Computed values

Task: estimate the r2SCAN-D4//ωB97X-D3(BJ) result for gaseous GeCl3(OSiH3) (name: trichloro(siloxy)germane) (remark: not checked against measurements).
Answer: VIE 10.71 eV, vertical electron affinity 0.47 eV, EA_ad 1.94 eV and E(neutral) − E(anion) at the anion's equilibrium geometry 3.58 eV

Task: estimate the ωB97M-V//ωB97X-D3(BJ) result for gaseous Hf(NH2)3 (name: triamidohafnium) (remark: not checked against measurements).
Answer: VIE 5.91 eV, adiabatic ionisation potential (AIP) 5.76 eV, vertical electron affinity 0.07 eV, EA_ad 0.20 eV and E(neutral) − E(anion) at the anion's equilibrium geometry 0.38 eV